Calculated properties

We ran r²SCAN on an In atom (neighbours O at 2.06, 2.10, 2.16, 2.24, 2.27 and 2.36 Å; nearest metal Ga at 3.15 Å; 5.46 Å from the defect) at an O vacancy (charge +1; the missing O was bonded to 1 In and 2 Ga; nearest metals Ga at 1.7 Å, In at 2.1 Å, Ga at 2.3 Å, Ga at 3.2 Å and Ga at 3.7 Å) in amorphous indium gallium zinc oxide with an atomic ratio of In:Ga:Zn = 2:3:1 (remark: a learned potential made the glass; this form is never the stable one in HSE06) and found that its s-orbital spin population in the atom's PAW sphere is 0.002 electrons, its spin-up minus spin-down p occupancy of the atom's PAW sphere is 0.002 electrons and its d-projected spin population within the atomic PAW sphere is 0.001 electrons.
We ran LAK on r²SCAN geometries on an In atom (neighbours O at 2.05, 2.06, 2.11, 2.23 and 2.63 Å; nearest metal In at 3.30 Å; 7.67 Å from the defect) at an O vacancy holding one H (charge 0; as H on metal; the missing O was bonded to 3 In and 1 Zn; nearest metals In at 2.0 Å, In at 2.1 Å, Zn at 2.4 Å, Zn at 3.2 Å and Zn at 3.2 Å) in amorphous In-Ga-Zn oxide (In:Ga:Zn = 2:1:3) (remark: a learned potential made the glass; it may ionize in a larger cell; this form is never the stable one in HSE06) and found that its s-orbital spin population in the atom's PAW sphere is 0.002 electrons, its spin-up minus spin-down p occupancy of the atom's PAW sphere is 0.000 electrons and its d-projected spin population within the atomic PAW sphere is 0.000 electrons.